Computed values

At the r²SCAN+rVV10 level, the RbSH (001) surface (P2_1/m) shows a VBM depth below vacuum of 4.6 eV.
According to r²SCAN+rVV10, KCuHfS3 (Cmcm) has a ΔHf of -1.5 eV atom⁻¹.
At the RPBE level, the (111) surface of Zr4Os2N (Fd-3m) (slab: large) shows an adsorption energy of atomic oxygen at the GGA-RPBE level of -3.027 eV.
According to r²SCAN, against HSE06's band edges, indium-site vanadium in ordered In0.25Al0.75As (P-43m) has a depth of the donor charge transition level from the CBM of 2.16 eV, an EA − EV of 1.69 eV and a deepest defect level measured from the nearest band edge of 0.48 eV.